{"formula": "CaMg₂Au₄In", "sg": "R3̄m, No. 166", "xc": "r2SCAN meta-GGA", "calculated band-gap energy (incl. SOC) [eV]": 0.00}
{"formula": "RuP2O7", "sg": "P-1", "xc": "r2SCAN meta-GGA", "effective mass of electrons [m0]": 6.30}
{"formula": "SnP2H8Br6", "sg": "Fm-3m", "xc": "r²SCAN+rVV10", "distance between the nearest phosphorus and hydrogen atoms [angstrom]": 1.40, "distance between the nearest tin and bromine atoms [angstrom]": 2.63}
{"formula": "Sr₂Rh₄ZnGe₃", "sg": "P4̄m2, No. 115", "xc": "r2SCAN meta-GGA", "formation energy [eV atom⁻¹]": -0.73}
{"formula": "Fe₃Co₄Zn", "sg": "P4/mmm, No. 123", "xc": "r2SCAN meta-GGA", "Re(ε) at 633 nm": -2.4, "imaginary permittivity ε″ at 633 nm": 25}
{"formula": "Lu3RuO7", "sg": "Amm2", "xc": "r2SCAN meta-GGA", "mean Bader atomic volume of lutetium [Å^3]": 11.9, "mean Bader atomic volume of ruthenium [Å^3]": 9.6, "mean Bader atomic volume of oxygen [Å^3]": 12.8}
{"formula": "TlNp₆O₁₈", "sg": "P1, No. 1", "xc": "r²SCAN+U", "Tl-site V_zz [×10²¹ V/m²]": -7.62, "asymmetry parameter of the electric field gradient at Tl": 0.21}
{"formula": "CsCuMn₂Cl₈", "sg": "P3̄, No. 147", "xc": "r²SCAN+U+rVV10", "mean net atomic charge of Cs from Bader analysis [e]": 0.88, "mean net atomic charge of Cu from Bader analysis [e]": 1.11, "mean net atomic charge of Mn from Bader analysis [e]": 1.45, "mean net atomic charge of Cl from Bader analysis [e]": -0.61}
{"formula": "CaIrInSn", "sg": "Amm2, No. 38", "xc": "r2SCAN meta-GGA", "N(E_F) including spin-orbit coupling [per eV per atom]": 0.40}
{"formula": "CaMgAuAl", "sg": "C2/m, No. 12", "xc": "r2SCAN meta-GGA", "CIE 1976 lightness": 80, "a*": 0.00, "b* (CIELAB color)": -1, "C* value in CIELAB color space": 1}
{"formula": "C13H8Co2MoO7", "sg": "P-1", "xc": "r²SCAN+rVV10", "formation energy [eV atom⁻¹]": -0.36}
{"formula": "Ca3Rh2Bi3", "sg": "Cmcm", "xc": "r²SCAN+rVV10", "CIE 1976 lightness": 71, "a*": 4, "b* (CIELAB color)": 6, "C* value in CIELAB color space": 7}
{"formula": "KAuNpSe3", "sg": "Cmcm", "xc": "r²SCAN+rVV10", "calculated min. direct gap [eV]": 0.81, "calculated band-gap energy (incl. SOC) [eV]": 0.67}
{"formula": "LiSrVF₆", "sg": "P312, No. 149", "xc": "r²SCAN + SOC", "orbital moment of V for c-axis magnetisation [μ_B]": -0.025, "m_orb(V) for M ∥ [1 1̄ 0] [μ_B]": -0.040}
{"formula": "AgCdSb", "sg": "F4̄3m, No. 216", "xc": "r²SCAN+rVV10", "Im ε_inter at ħω = 0.5 eV": 0.70, "Im ε_inter at ħω = 0.75 eV": 0.81, "Im ε_inter at ħω = 1 eV": 4.3, "Im ε_inter at ħω = 1.25 eV": 9.8, "Im ε_inter at ħω = 1.5 eV": 17, "Im ε_inter at ħω = 2 eV": 24}
{"formula": "Ca₁₂Zn₆Sn", "sg": "Im3̄, No. 204", "xc": "r2SCAN meta-GGA", "Re(ε) at 633 nm": -9.1, "imaginary permittivity ε″ at 633 nm": 9.9}